First-principles data

Q: What does MGGAC give for rhombohedral IrBO3 [R-3c, no. 167]?
A: The onset energy of strong light absorption (abs. coeff. 10/μm) is 3.259 eV, the reflectance (589 nm) is 16.24 %, the n at 589 nm is 2.350, the extinction coefficient at 589 nm is 0.000, the n at 193 nm is 2.499 and the extinction coefficient at 193 nm is 0.323.

Q: What does hybrid DFT (HSE06) give for La2Zn5Ga3 [P-4m2] (remark: without LO-TO splitting)?
A: The maximum zone-center phonon frequency (no LO-TO splitting) is 215 cm-1.

Task: estimate the DFT-PBEsol result for LuB2C2 [P4/mbm] (+1.5% shear strain between [110] and [001]).
Answer: mean density of states in a window of roughly ±0.2 eV centred on EF 0.149 states/eV per atom, ΔE vs. the undeformed cell 0.492 meV/atom and shear component of the stress tensor 1.246 GPa

Q: What does DFT (r2SCAN) give for orthorhombic Pd5Ni4 [Immm, no. 71] (+1% uniaxial deformation along [100])?
A: The a-axis lattice constant is 2.745 Å, the lattice parameter b is 8.086 Å, the lattice parameter c is 10.81 Å, the mass per unit volume is 10.62 g cm⁻³, the mean nearest-neighbour (NN) spacing is 2.570 Å and the shortest Pd–X distance (X in the first shell) is 2.549 Å.

Q: What does r2SCAN+D3(BJ) give for triclinic C14H12O8S4 [P-1, no. 2] ((001)-plane biaxial strain: -1%) (remark: doubtful)?
A: The electron effective mass m* is 3.28 mₑ.

Q: What does GAM give for cubic Cs2SiH6 [Fm-3m, no. 225] (-1% uniaxial deformation along [001])?
A: The mean atomic volume is 18.2 Å3/atom.

Task: estimate the TPSS result for tetragonal YAlTa2O8 [I-4, no. 82] (remark: doubtful: it includes the strain energy of another functional's geometry).
Answer: formation enthalpy -3.03 eV atom⁻¹

Task: estimate the hybrid DFT (HSE06) result for rhombohedral ordered Na0.8Li0.2I [R-3m, no. 166] ((11-20)-plane biaxial strain: -1%).
Answer: computed Eg^dir 4.691 eV, ΔE vs. the undeformed cell 0.359 meV/atom and mean in-plane normal stress in the tension-positive convention -0.308 GPa

Task: estimate the DFT (r2SCAN) result for orthorhombic ScInSn [Cmcm, no. 63].
Answer: mean density of states in a window of roughly ±0.2 eV centred on EF 0.498 states/eV per atom

Q: What does DFT (r2SCAN) give for orthorhombic Cs2Cu2ZrTe4 [C222, no. 21] ((001)-plane biaxial strain: -2.25%)?
A: The ΔE vs. the undeformed cell is 5.951 meV/atom and the mean in-plane normal stress in the tension-positive convention is -1.252 GPa.

Task: estimate the DFT (LDA) result for CaLaSe2 [P4/mmm] (+0.75% biaxial strain in the (001) plane).
Answer: mean density of states in a window of roughly ±0.2 eV centred on EF 0.298 states/eV per atom, mean Fermi speed 8.191 10⁵ m/s, ΔE vs. the undeformed cell 1.699 meV/atom and mean in-plane normal stress in the tension-positive convention 1.362 GPa

Task: estimate the PET-OMAD-S (machine-learned potential) result for tetragonal AgAlPbSe4 [I-4, no. 82].
Answer: modulus of rigidity (Hill average) 14.07 GPa, Young's modulus (Voigt–Reuss–Hill average) 35.95 GPa, C11 36.43 GPa, C12 16.23 GPa, C13 25.18 GPa and C33 43.61 GPa